Computed values

Calculations on electrons in chalcopyrite ZnSiAs2 (I-42d) with r²SCAN + spin-orbit coupling yield a maximum S²σ/τ at 300 K for abs(S) ≥ 100 μV/K of 14 ×10¹⁰ W/(m K² s) and a maximum S²σ/τ at 600 K for abs(S) ≥ 100 μV/K of 61 ×10¹⁰ W/(m K² s).
Calculations on p-type transport in BeCdSe2 (Cm, No. 8) with r²SCAN + spin-orbit coupling yield a maximum power factor per unit relaxation time (PF/τ) at 300 K of 6.3 ×10¹⁰ W/(m K² s), a maximum power factor per unit relaxation time (PF/τ) at 600 K of 18 ×10¹⁰ W/(m K² s) and a maximum power factor per unit relaxation time (PF/τ) at 900 K of 29 ×10¹⁰ W/(m K² s).
With r²SCAN + spin-orbit coupling, we obtain for electrons in Ag4SnP10 (R3m) (remark: The undoped crystal's own electrons and holes change the coefficient by 10 μV/K or more up to 10¹⁹ per cm³ at 300 K, up to 10²⁰ at 600 K and up to 10²⁰ at 900 K, and the second set's often at heavier doping and lower temperature too. Those values, of which some even have their sign reversed, hang on the overlap, and on giving electrons and holes the same relaxation time. r2SCAN can close a real gap. HSE06 gives these bands no gap) a maximum power factor per unit relaxation time (PF/τ) at 300 K of 4.8 ×10¹⁰ W/(m K² s), a maximum power factor per unit relaxation time (PF/τ) at 600 K of 15 ×10¹⁰ W/(m K² s) and a maximum power factor per unit relaxation time (PF/τ) at 900 K of 26 ×10¹⁰ W/(m K² s).
With r²SCAN + spin-orbit coupling, we obtain for conduction electrons in CaP (P-62m, No. 189) (remark: The undoped crystal's own electrons and holes change the coefficient by 10 μV/K or more up to 10¹⁸ per cm³ at 600 K and up to 10¹⁹ at 900 K, and the second set's often at heavier doping and lower temperature too. Those values hang on the gap, and on giving electrons and holes the same relaxation time. r2SCAN usually makes a gap too narrow. HSE06 gives these bands a gap of 0.97 eV) a maximum S²σ/τ at 300 K for abs(S) ≥ 100 μV/K of 14 ×10¹⁰ W/(m K² s).
Calculations on p-type transport in TaMg2N3 (C2/m, No. 12) with HSE06 + spin-orbit coupling yield a maximum S²σ/τ at 300 K for abs(S) ≥ 100 μV/K of 10 ×10¹⁰ W/(m K² s).
Calculations on electrons in SrGaAlSe4 (P4/nbm) with HSE06 + spin-orbit coupling yield a maximum power factor per unit relaxation time (PF/τ) at 300 K of 3.5 ×10¹⁰ W/(m K² s), a maximum power factor per unit relaxation time (PF/τ) at 600 K of 14 ×10¹⁰ W/(m K² s) and a maximum power factor per unit relaxation time (PF/τ) at 900 K of 26 ×10¹⁰ W/(m K² s).
With r²SCAN + spin-orbit coupling, we obtain for conduction electrons in Li2PO2N (Cmc2_1, No. 36) a maximum S²σ/τ at 600 K for abs(S) ≥ 100 μV/K of 8.7 ×10¹⁰ W/(m K² s) and a maximum S²σ/τ at 900 K for abs(S) ≥ 100 μV/K of 19 ×10¹⁰ W/(m K² s).
Calculations on p-type transport in In5Sr3 (Cmcm, No. 63) with HSE06 + spin-orbit coupling yield a maximum power factor per unit relaxation time (PF/τ) at 300 K of 0.38 ×10¹⁰ W/(m K² s), a maximum power factor per unit relaxation time (PF/τ) at 600 K of 2.0 ×10¹⁰ W/(m K² s) and a maximum power factor per unit relaxation time (PF/τ) at 900 K of 5.0 ×10¹⁰ W/(m K² s).
With HSE06 + spin-orbit coupling, we obtain for p-type transport in SnPtTe (Pca2_1, No. 29) a maximum S²σ/τ at 300 K for abs(S) ≥ 100 μV/K of 22 ×10¹⁰ W/(m K² s).
With HSE06 + spin-orbit coupling, we obtain for electrons in TcO3F (P21/c) a maximum power factor per unit relaxation time (PF/τ) at 300 K of 9.2 ×10¹⁰ W/(m K² s), a maximum power factor per unit relaxation time (PF/τ) at 600 K of 15 ×10¹⁰ W/(m K² s) and a maximum power factor per unit relaxation time (PF/τ) at 900 K of 16 ×10¹⁰ W/(m K² s).
Calculations on conduction electrons in ZnSr2F6 (Cmce, No. 64) with r²SCAN + spin-orbit coupling yield a maximum power factor per unit relaxation time (PF/τ) at 300 K of 3.3 ×10¹⁰ W/(m K² s), a maximum power factor per unit relaxation time (PF/τ) at 600 K of 8.9 ×10¹⁰ W/(m K² s) and a maximum power factor per unit relaxation time (PF/τ) at 900 K of 16 ×10¹⁰ W/(m K² s).
Calculations on p-type transport in WScN3 (P2_1/m, No. 11) with r²SCAN + spin-orbit coupling yield a maximum power factor per unit relaxation time (PF/τ) at 300 K of 13 ×10¹⁰ W/(m K² s), a maximum power factor per unit relaxation time (PF/τ) at 600 K of 28 ×10¹⁰ W/(m K² s) and a maximum power factor per unit relaxation time (PF/τ) at 900 K of 42 ×10¹⁰ W/(m K² s).
With HSE06 + spin-orbit coupling, we obtain for p-type transport in C10H12O14Y2 (P-1, No. 2) (remark: The holes are so heavy that they may hop rather than move in bands, which the calculation assumes) a maximum power factor per unit relaxation time (PF/τ) at 300 K of 5.4 ×10¹⁰ W/(m K² s), a maximum power factor per unit relaxation time (PF/τ) at 600 K of 4.7 ×10¹⁰ W/(m K² s) and a maximum power factor per unit relaxation time (PF/τ) at 900 K of 4.1 ×10¹⁰ W/(m K² s).
With HSE06 + spin-orbit coupling, we obtain for p-type transport in Ca3Sr2Sb4 (P2_1/c, No. 14) a maximum power factor per unit relaxation time (PF/τ) at 300 K of 8.2 ×10¹⁰ W/(m K² s), a maximum power factor per unit relaxation time (PF/τ) at 600 K of 21 ×10¹⁰ W/(m K² s) and a maximum power factor per unit relaxation time (PF/τ) at 900 K of 28 ×10¹⁰ W/(m K² s).
Calculations on electrons in Sr5As2P6 (C2/m) with HSE06 + spin-orbit coupling yield a maximum power factor per unit relaxation time (PF/τ) at 300 K of 18 ×10¹⁰ W/(m K² s), a maximum power factor per unit relaxation time (PF/τ) at 600 K of 36 ×10¹⁰ W/(m K² s) and a maximum power factor per unit relaxation time (PF/τ) at 900 K of 46 ×10¹⁰ W/(m K² s).
With r²SCAN + spin-orbit coupling, we obtain for p-type transport in CdAg2SiTe3S (Cm, No. 8) (remark: The undoped crystal's own electrons and holes change the coefficient by 10 μV/K or more up to 10¹⁹ per cm³ at 900 K, and the second set's often at heavier doping and lower temperature too. Those values hang on the gap, and on giving electrons and holes the same relaxation time. r2SCAN usually makes a gap too narrow. HSE06 gives these bands a gap of 1.13 eV) a maximum power factor per unit relaxation time (PF/τ) at 300 K of 9.8 ×10¹⁰ W/(m K² s), a maximum power factor per unit relaxation time (PF/τ) at 600 K of 28 ×10¹⁰ W/(m K² s) and a maximum power factor per unit relaxation time (PF/τ) at 900 K of 43 ×10¹⁰ W/(m K² s).
With r²SCAN + spin-orbit coupling, we obtain for electrons in Ba3SiO5 (P-43m) a maximum S²σ/τ at 900 K for abs(S) ≥ 100 μV/K of 11 ×10¹⁰ W/(m K² s).
With HSE06 + spin-orbit coupling, we obtain for conduction electrons in SnPtO4 (I4_1md, No. 109) a maximum S²σ/τ at 300 K for abs(S) ≥ 100 μV/K of 5.8 ×10¹⁰ W/(m K² s).
Calculations on conduction electrons in Sn2AgYSe4 (P2/m, No. 10) with HSE06 + spin-orbit coupling yield a maximum power factor per unit relaxation time (PF/τ) at 300 K of 17 ×10¹⁰ W/(m K² s), a maximum power factor per unit relaxation time (PF/τ) at 600 K of 46 ×10¹⁰ W/(m K² s) and a maximum power factor per unit relaxation time (PF/τ) at 900 K of 78 ×10¹⁰ W/(m K² s).
With HSE06 + spin-orbit coupling, we obtain for p-type transport in GaIrTiMg (F-43m, No. 216) a maximum power factor per unit relaxation time (PF/τ) at 300 K of 20 ×10¹⁰ W/(m K² s), a maximum power factor per unit relaxation time (PF/τ) at 600 K of 67 ×10¹⁰ W/(m K² s) and a maximum power factor per unit relaxation time (PF/τ) at 900 K of 110 ×10¹⁰ W/(m K² s).
With HSE06 + spin-orbit coupling, we obtain for conduction electrons in cubic In2ZnS4 a maximum power factor per unit relaxation time (PF/τ) at 300 K of 6.8 ×10¹⁰ W/(m K² s), a maximum power factor per unit relaxation time (PF/τ) at 600 K of 23 ×10¹⁰ W/(m K² s) and a maximum power factor per unit relaxation time (PF/τ) at 900 K of 45 ×10¹⁰ W/(m K² s).
Calculations on conduction electrons in CsC4O3N2H4I (P-1, No. 2) with HSE06 + spin-orbit coupling (remark: The electrons are so heavy that they may hop rather than move in bands, which the calculation assumes) yield a maximum power factor per unit relaxation time (PF/τ) at 300 K of 1.7 ×10¹⁰ W/(m K² s), a maximum power factor per unit relaxation time (PF/τ) at 600 K of 1.3 ×10¹⁰ W/(m K² s) and a maximum power factor per unit relaxation time (PF/τ) at 900 K of 1.0 ×10¹⁰ W/(m K² s).
Calculations on p-type transport in Bi2AsS2 (C2/m, No. 12) with HSE06 + spin-orbit coupling yield a maximum power factor per unit relaxation time (PF/τ) at 300 K of 3.0 ×10¹⁰ W/(m K² s), a maximum power factor per unit relaxation time (PF/τ) at 600 K of 5.9 ×10¹⁰ W/(m K² s) and a maximum power factor per unit relaxation time (PF/τ) at 900 K of 7.9 ×10¹⁰ W/(m K² s).
Calculations on p-type transport in Ag2SeO3 (P2_1/c, No. 14) with HSE06 + spin-orbit coupling yield a maximum power factor per unit relaxation time (PF/τ) at 300 K of 15 ×10¹⁰ W/(m K² s), a maximum power factor per unit relaxation time (PF/τ) at 600 K of 27 ×10¹⁰ W/(m K² s) and a maximum power factor per unit relaxation time (PF/τ) at 900 K of 32 ×10¹⁰ W/(m K² s).